Calculated properties

pristine TiN(100), methanesulfonic acid adsorbed, 1.16 nm² periodic slab model by transition-state theory on rev-vdW-DF2//r2SCAN+rVV10 (remark: not checked against measurements) => Arrhenius activation energy of molecular desorption at 250 °C 0.71 eV, common logarithm of k_des in s⁻¹ for the molecularly adsorbed species leaving intact at 150 °C 8.6, common logarithm of k_des in s⁻¹ for the molecularly adsorbed species leaving intact at 250 °C 10.2, common logarithm of k_des in s⁻¹ for the molecularly adsorbed species leaving intact at 350 °C 11.3, common logarithm of k_des in s⁻¹ for the molecularly adsorbed species leaving intact at 450 °C 12.1
bare molybdenum(110), MoCl5 adsorbed on a full inhibitor layer of 3-hexyne (bound by hexyne → C6H9* + ½ H2; 3.3 per nm²), 1.54 nm² periodic slab model by transition-state theory on r2SCAN+rVV10 (remark: not checked against measurements; each molecule is taken to wait as the bound ion; the adsorbed precursor is ionized, so this holds only at about one per cell; with estimated vibrations) => Arrhenius activation energy of molecular desorption at 400 °C 1.52 eV, base-10 logarithm of the Arrhenius A factor for non-dissociative desorption in s⁻¹ at 400 °C 16.8, common logarithm of k_des in s⁻¹ for the molecularly adsorbed species leaving intact at 250 °C 2.2, common logarithm of k_des in s⁻¹ for the molecularly adsorbed species leaving intact at 400 °C 5.5, common logarithm of k_des in s⁻¹ for the molecularly adsorbed species leaving intact at 550 °C 7.5
amorphous Al2O3 with 7.2 OH/nm², W(CO)6 adsorbed on a full inhibitor layer of (dimethylamino)trimethylsilane (bound by SiMe3(NMe2) + H* → SiC3H9* + C2H7N; 2.7 per nm²), 1.11 nm² periodic slab model by transition-state theory on ωB97M-V//r2SCAN+rVV10 (remark: not checked against measurements; one patch of a glass that a learned potential made; the slab has a lower form; with estimated vibrations) => Arrhenius activation energy of molecular desorption at 250 °C 0.57 eV, common logarithm of k_des in s⁻¹ for the molecularly adsorbed species leaving intact at 150 °C 9.7, common logarithm of k_des in s⁻¹ for the molecularly adsorbed species leaving intact at 250 °C 11.0, common logarithm of k_des in s⁻¹ for the molecularly adsorbed species leaving intact at 350 °C 11.9
amorphous Si3N4 slab with NH2 and NH densities of 4.3 and 4.3 nm⁻² bearing the N-MoO2Br* species left when MoO2Br2 reacts with N-H* and gives off HBr, H2 adsorbed, 1.16 nm² periodic slab model by transition-state theory on optB88-vdW//r2SCAN+rVV10 (remark: not checked against measurements; one patch of a glass that a learned potential made; the precursor's own reaction is doubtful; the slab has a lower form) => Arrhenius activation energy of molecular desorption at 250 °C 0.04 eV, common logarithm of k_des in s⁻¹ for the molecularly adsorbed species leaving intact at 150 °C 12.3, common logarithm of k_des in s⁻¹ for the molecularly adsorbed species leaving intact at 250 °C 12.4, common logarithm of k_des in s⁻¹ for the molecularly adsorbed species leaving intact at 350 °C 12.5, common logarithm of k_des in s⁻¹ for the molecularly adsorbed species leaving intact at 450 °C 12.5
bare platinum(111), MoO2Cl2 adsorbed on a full inhibitor layer of aniline (bound by aniline → aniline*; 1.8 per nm²), less one molecule per cell,, 1.67 nm² periodic slab model by transition-state theory on r2SCAN+rVV10 (remark: not checked against measurements; with estimated vibrations) => Arrhenius activation energy of molecular desorption at 400 °C 2.00 eV, base-10 logarithm of the Arrhenius A factor for non-dissociative desorption in s⁻¹ at 400 °C 17.4, common logarithm of k_des in s⁻¹ for the molecularly adsorbed species leaving intact at 250 °C -1.9, common logarithm of k_des in s⁻¹ for the molecularly adsorbed species leaving intact at 400 °C 2.4, common logarithm of k_des in s⁻¹ for the molecularly adsorbed species leaving intact at 550 °C 5.1
bare tungsten(110), bis(cyclopentadienyl)dihydridomolybdenum adsorbed on a full inhibitor layer of acetylacetone (enol) (bound by Hacac → C5H7O2* + ½ H2; 2.7 per nm²), 1.48 nm² periodic slab model by transition-state theory on optB88-vdW//r2SCAN+rVV10 (remark: not checked against measurements; with estimated vibrations) => Arrhenius activation energy of molecular desorption at 250 °C 0.57 eV, common logarithm of k_des in s⁻¹ for the molecularly adsorbed species leaving intact at 150 °C 10.2, common logarithm of k_des in s⁻¹ for the molecularly adsorbed species leaving intact at 250 °C 11.6, common logarithm of k_des in s⁻¹ for the molecularly adsorbed species leaving intact at 350 °C 12.4
amorphous HfO2 with 6.7 OH/nm², bis(cyclopentadienyl)dimethylhafnium adsorbed on a full inhibitor layer of (dimethylamino)trimethylsilane (bound by SiMe3(NMe2) + H* → SiC3H9* + C2H7N; 2.5 per nm²), 1.19 nm² periodic slab model by transition-state theory on r2SCAN+rVV10 (remark: not checked against measurements; one patch of a glass that a learned potential made; with estimated vibrations) => Arrhenius activation energy of molecular desorption at 250 °C 0.65 eV, base-10 logarithm of the Arrhenius A factor for non-dissociative desorption in s⁻¹ at 250 °C 17.8, common logarithm of k_des in s⁻¹ for the molecularly adsorbed species leaving intact at 150 °C 10.1, common logarithm of k_des in s⁻¹ for the molecularly adsorbed species leaving intact at 250 °C 11.6, common logarithm of k_des in s⁻¹ for the molecularly adsorbed species leaving intact at 350 °C 12.5
AlN(0001) with 75% of the surface Al atoms bearing NH2 and 25% bearing NH3, acetic acid adsorbed, 1.00 nm² periodic slab model by transition-state theory on HSE06-D3(BJ)//r2SCAN+rVV10 (remark: not checked against measurements; the polar slab has an unscreened field) => Arrhenius activation energy of molecular desorption at 250 °C 0.51 eV, common logarithm of k_des in s⁻¹ for the molecularly adsorbed species leaving intact at 150 °C 10.5, common logarithm of k_des in s⁻¹ for the molecularly adsorbed species leaving intact at 250 °C 11.7, common logarithm of k_des in s⁻¹ for the molecularly adsorbed species leaving intact at 350 °C 12.4, common logarithm of k_des in s⁻¹ for the molecularly adsorbed species leaving intact at 450 °C 13.0
amorphous SiO2 with 4.1 OH/nm², MoCl5 adsorbed on a full inhibitor layer of 2,2,6,6-tetramethyl-3,5-heptanedione (enol) (bound by Hthd + OH* → C11H19O2* + H2O; 1.4 per nm²), less one molecule per cell,, 1.45 nm² periodic slab model by transition-state theory on r2SCAN+rVV10 (remark: not checked against measurements; one patch of a glass that a learned potential made; the slab has a lower form; with estimated vibrations) => Arrhenius activation energy of molecular desorption at 400 °C 1.21 eV, base-10 logarithm of the Arrhenius A factor for non-dissociative desorption in s⁻¹ at 400 °C 17.6, common logarithm of k_des in s⁻¹ for the molecularly adsorbed species leaving intact at 250 °C 5.9, common logarithm of k_des in s⁻¹ for the molecularly adsorbed species leaving intact at 400 °C 8.5, common logarithm of k_des in s⁻¹ for the molecularly adsorbed species leaving intact at 550 °C 10.2
monoclinic ZrO2(-111), hydroxylated (4.5 bridging OH per nm²), MoO2Cl2 adsorbed on a full inhibitor layer of ethanol (bound by EtOH + OH* → C2H5O* + H2O; 4.5 per nm²), 1.33 nm² periodic slab model by transition-state theory on ωB97M-V//r2SCAN+rVV10 (remark: not checked against measurements; with estimated vibrations) => Arrhenius activation energy of molecular desorption at 400 °C 2.06 eV, common logarithm of k_des in s⁻¹ for the molecularly adsorbed species leaving intact at 250 °C -1.2, common logarithm of k_des in s⁻¹ for the molecularly adsorbed species leaving intact at 400 °C 3.2, common logarithm of k_des in s⁻¹ for the molecularly adsorbed species leaving intact at 550 °C 6.0
bare Ru(0001), RuO4 adsorbed on a full inhibitor layer of aniline (bound by aniline → C6H6N* + ½ H2; 1.9 per nm²), 1.57 nm² cell by transition-state theory on optB88-vdW//r2SCAN+rVV10 (remark: not checked against measurements; with estimated vibrations) => Arrhenius activation energy of molecular desorption at 250 °C 4.17 eV, common logarithm of k_des in s⁻¹ for the molecularly adsorbed species leaving intact at 150 °C -32.5, common logarithm of k_des in s⁻¹ for the molecularly adsorbed species leaving intact at 250 °C -22.9, common logarithm of k_des in s⁻¹ for the molecularly adsorbed species leaving intact at 350 °C -16.5
model native oxide of W: a-WO3, 4.1 OH nm⁻², MoCl5 adsorbed, 1.46 nm² periodic slab model by transition-state theory on HSE06-D3(BJ)//r2SCAN+rVV10 (remark: not checked against measurements; one patch of a glass that a learned potential made) => Arrhenius activation energy of molecular desorption at 250 °C 1.36 eV, common logarithm of k_des in s⁻¹ for the molecularly adsorbed species leaving intact at 150 °C 1.9, common logarithm of k_des in s⁻¹ for the molecularly adsorbed species leaving intact at 250 °C 5.1, common logarithm of k_des in s⁻¹ for the molecularly adsorbed species leaving intact at 350 °C 7.1, common logarithm of k_des in s⁻¹ for the molecularly adsorbed species leaving intact at 450 °C 8.6